DFT (PBEsol) predicts that the band of the antisymmetric C-H stretch of CH3 bonded to N (the lower in wavenumber of 2 such; 6 modes per cell) at the reacting site after the step O-Mo(NMe2)3* → O-MoH(NMe2)2* + MeN=CH2 (earlier: Mo(NMe2)4 binds at O-H and loses NMe2 as HNMe2) on Q³ α-cristobalite SiO2(101) surface (4.9 SiOH nm⁻²) (1.6 nm² surface cell) (remark: not checked against measurements; the product may have lower forms) has an out-of-plane IR intensity per cell of 73 km/mol.